First-principles data

Ti5O7 [C2/m] was studied in r²SCAN+U, where its formation energy equals -2.99 eV per atom.

Within DD-r²SCANH with spin-orbit coupling, enargite-type copper(I) tetrathiophosphate is found to have an Eg^dir − Eg (DD-r2SCANH) of 0.12 eV.